Simulation summary

With r²SCAN+rVV10, we obtain for monoclinic C₄H₅O₃F₃ (C2) a DOS effective mass m_d* of the conduction band of 15 m_0, a 300 K effective density of conduction-band states N_C of 1.5e+21 per cm³, an energy separation between the two lowest conduction bands of 0.11 eV, a hole mass of 11 m_0, an effective hole mass for density of states calculations of 13 m_0 and a N_V (300 K) of 1.2e+21 per cm³.
With r2SCAN meta-GGA, we obtain for Y2ScZrAs4 (P2/m) an avg. Im ε_inter for λ from 800 to 2500 nm of 5.1.
With r²SCAN+rVV10, we obtain for triclinic C₂₆H₃₆NiO₄P₂ (P1̄) a DOS effective mass m_d* of the conduction band of 4.9 m_0, a 300 K effective density of conduction-band states N_C of 2.7e+20 per cm³, a spacing of the two lowest conduction bands in the spin channel of the CBM of 0.00 eV, a separation between E_c↑ and E_c↓ of 0.01 eV, a hole mass of 15 m_0 and an effective hole mass for density of states calculations of 4.8 m_0.
Calculations on C6H15NO8 (P21) with r²SCAN+rVV10 shifted to the HSE06 gap yield an absorption threshold for vertical transitions at α = 1 μm⁻¹ of 6.47 eV, a computed blueshift of the absorption onset from the bandgap of 0.11 eV, an absorption threshold for vertical transitions at α = 10 μm⁻¹ of 6.76 eV, a direct absorption coefficient at 589 nm of 0.00 per μm and a η_max of an ideal 0.5 μm thick solar cell (direct transitions only) of 0.0 %.
Calculations on tetragonal ZrCuGeSb (P4/nmm) with r2SCAN meta-GGA yield a σ_abs/V for a small spherical nanoparticle in water at λ = 400–700 nm of 11 μm²/μm³ and a σ_abs/V for a small spherical nanoparticle in water at λ = 700–1350 nm of 5.1 μm²/μm³.
With r2SCAN meta-GGA, we obtain for orthorhombic CaTcO₃ (Pnma) a modulus of elasticity in shear of 91.4 GPa, a Young modulus of 236 GPa, a Poisson coefficient of 0.29, a density of 5.33 g/cm3, a K of 190 GPa and a universal anisotropic index of 0.40.
With r²SCAN+U, we obtain for triclinic Mg₂MnSbO₆ (P1) a formation energy of -2.33 eV/atom.
Calculations on triclinic C₁₆H₁₃BrO₂S (P1̄) with r²SCAN+rVV10 yield a first-neighbor distance r(C–H) of 1.08 Å, a first-neighbor distance r(C–O) of 1.37 Å, a d_NN(C–C) of 1.38 Å, a first-neighbor distance r(O–S) of 1.50 Å and a first-neighbor distance r(C–Br) of 1.90 Å.
Calculations on trigonal LiZnAcF₆ (P312) with r²SCAN shifted to the HSE06 gap yield a long-wavelength refractive index of 1.48, an electronic contribution to the dielectric constant of 2.20, a refractive index at a wavelength of 589 nm of 1.49, a static electronic birefringence of 0.007, a Δn(589 nm) of 0.007 and an Abbe value of 100.
Calculations on CsHg2InCl4 (P1) with r²SCAN+rVV10 shifted to the HSE06 gap yield a refractive index at 589 nm at 18° to the c axis of 1.98, a refractive index at 589 nm in a direction 27° from the b axis of 2.02 and a RI at 589 nm (vibration direction 4° from a) of 2.20.
With r2SCAN meta-GGA, we obtain for antimony-121 Mössbauer spectra of orthorhombic Ag₆Au₂Sb (Immm) an isomer shift (IS) at the Sb site relative to InSb of -2.16 mm/s.
Calculations on monoclinic La₄C₂N₅ (C2/m) with r2SCAN meta-GGA yield an ε_2 at 3 eV excluding the intraband (Drude) term of 5.0 and an ε_2 at 5 eV excluding the intraband (Drude) term of 6.4.
Calculations on PtCu3 (Pm-3m) with r2SCAN meta-GGA (remark: metallic, and in good metals electrons carry most of the heat) yield an electronic thermal conductivity LσT at room temperature (Wiedemann–Franz) of 230 W/m-K, a ratio of bulk modulus to shear modulus of 3.12, a longitudinal speed of sound of 4.61 km s⁻¹, a shear-wave speed c_s of 2.18 km s⁻¹, an average sound speed v_avg of 2.46 km s⁻¹, a Debye characteristic temperature of 315 K and a minimum lattice contribution to the thermal conductivity of 0.93 W/m-K.
With r2SCAN meta-GGA, we obtain for orthorhombic CsMgZn₃P₃ (Pmm2) an a-axis hole effective mass of 0.93 m_0, a m*_h,b of 1.1 m_0 and a m_h* along c of 2.2 m_0.
With r²SCAN+rVV10, we obtain for orthorhombic Rb₂AuH (Cmcm) a convex hull distance ΔE_hull of 30 meV atom⁻¹, a crystal binding energy relative to isolated atoms of 2.19 eV/atom, a density of 4.81 g/cm3 and a heat of formation with spin-orbit effects included of -0.219 eV/atom.
With r²SCAN+rVV10, we obtain for trigonal ThReBr (P3̄m1) a formation energy of -0.92 eV/atom.
Calculations on rhombohedral Rb₂BeGeBr₆ (R3) with r²SCAN+rVV10 yield a DOS effective mass m_d* of the conduction band of 0.48 m_0, a 300 K effective density of conduction-band states N_C of 8.4e+18 per cm³, an energy separation between the two lowest conduction bands of 1.29 eV, a hole mass of 2.2 m_0, an effective hole mass for density of states calculations of 8.5 m_0 and a N_V (300 K) of 6.3e+20 per cm³.
Calculations on hexagonal LaMg₃As₃ (P6₃/mmc) with r²SCAN+rVV10 yield a conduction-band effective mass of 0.50 m_0.
Calculations on orthorhombic PaFeH₅ (Immm) with HSE06 hybrid DFT yield a computed minimum vertical gap between the valence and conduction bands of 0.50 eV.
With r2SCAN meta-GGA, we obtain for monoclinic La₃Mg₂Pd₄ (C2/m) a g(E_F) of 0.63 per eV per atom.
With HSE06 hybrid DFT, we obtain for rhombohedral CsTlO₂ (R3̄m) a computed band gap E_g of 2.09 eV.
Calculations on MnTiTe4 (P2/m) with HSE06 hybrid DFT yield a computed band gap E_g of 0.00 eV.
With r2SCAN meta-GGA, we obtain for PuRuSb (P-62m) a g(E_F) of 0.83 per eV per atom.
Calculations on rhombohedral Tl₆PoO₁₂ (R3̄) with r2SCAN meta-GGA yield a ρλ figure of merit along the worst transport axis of 852 ×10⁻¹⁶ Ω m².